At the r2SCAN+rVV10 shifted to the HSE06 gap level, I1 O2 Pu1 Sr1 (space group #11) shows a refractive index n (λ → ∞) of 1.97, an electronic dielectric constant of 3.88, a refractive index at 589 nm of 2.03, a static electronic birefringence of 0.056, a birefringence (λ = 589 nm) of 0.090 and an Abbe number of 17.

At the r2SCAN meta-GGA level, Ag2 Mg5 (space group #72) shows an electronic density of states at the Fermi level N(E$_F$) of 0.35 per eV per atom.

At the r2SCAN meta-GGA level, Al3 Hf2 Ta2 (space group #191) shows an atomic volume of 18 Å³/atom.

At the r2SCAN meta-GGA level, La3Ag2Al9 (space group Immm) shows an ε$_1$ at 633 nm of -2.1 and an absorptive part ε$_2$ of the complex permittivity for 633 nm light of 29.

According to r2SCAN meta-GGA, SrAlAmO4 (space group I4mm) has an effective hole mass parallel to the ab plane of 3.1 m_e.

According to r2SCAN meta-GGA, Li6Ir2O7 (space group P-1) has an atomic volume of 9 Å³/atom.

At the r2SCAN+U level, Fe1 O6 Rh1 Sr3 (space group #167) shows a hole effective density of states (Nv) at 300 K of 8.9e+19 cm⁻³, an E(VB) − E(VB−1) in the spin channel of the valence-band maximum of 0.05 eV and a depth of the opposite-spin valence-band top below the VBM of 0.05 eV.

At the r2SCAN meta-GGA level, α-LaC$_2$ shows a PDOS(E$_F$) of lanthanum 5d orbitals per eV per atom of La of 0.53, a PDOS(E$_F$) of lanthanum 4f orbitals per eV per atom of La of 0.11 and a PDOS(E$_F$) of carbon 2p orbitals per eV per atom of C of 0.16.